According to ωB97M-V//ωB97X-D3(BJ), the Nb(CH<sub>3</sub>)<sub>3</sub>Cl<sub>2</sub>···CH<sub>3</sub>OH precursor complex on the gas-phase protolysis pathway to Nb(CH<sub>3</sub>O)(CH<sub>3</sub>)<sub>3</sub>Cl + HCl (in the singlet electronic state) (remark: not checked against measurements) has an enthalpy at 298 K relative to the separated reactants of -31.8 kJ/mol. According to ωB97M-V//ωB97X-D3(BJ), the product complex of the gas-phase ligand exchange VOCl3 + Al(N(CH3)2)3 → VO(N(CH3)2)Cl2 + Al(N(CH3)2)2Cl (in the singlet electronic state) (remark: not checked against measurements) has an enthalpy at 298 K relative to the separated reactants of -224.4 kJ/mol. According to PBE0-D3(BJ)//ωB97X-D3(BJ), the reactant complex of the gas-phase ligand exchange Mo((CH3)3CN)2Cl2 + SiH3N(CH3)2 → Mo((CH3)3CN)2(N(CH3)2)Cl + SiH3Cl (singlet) (remark: not checked against measurements) has an enthalpy at 298 K relative to the separated reactants of -46.0 kJ/mol. According to PBE0-D3(BJ)//ωB97X-D3(BJ), the W(NH<sub>2</sub>)Cl<sub>5</sub>···NH<sub>3</sub> precursor complex on the gas-phase protolysis pathway to W(NH<sub>2</sub>)<sub>2</sub>Cl<sub>4</sub> + HCl (in the singlet electronic state) (remark: not checked against measurements) has an enthalpy at 298 K relative to the separated reactants of -52.5 kJ/mol.